CdOSZn (space group Cc, no. 9) by hybrid DFT (HSE06) -> formation energy per atom -1.03 eV per atom
half-Heusler TiIrAs (space group F-43m), at 4 GPa by PET-OMAD-S (machine-learned potential) -> lowest optical phonon frequency at Γ (imaginary shown as negative) 199.4 cm-1
Mg3N6TiZr2 (space group C2/m, no. 12) by DFT (PBEsol) -> bulk modulus K 194 GPa
rock-salt titanium nitride (space group Fm-3m, no. 225), (001) biaxial strain, ε = +1% by PBEsol+DMFT -> largest long-lived d-shell local moment in the paramagnetic state 0.081 μB, instantaneous d-shell moment (maximum over sites) 1.426 μB, quasiparticle mass renormalization 1.187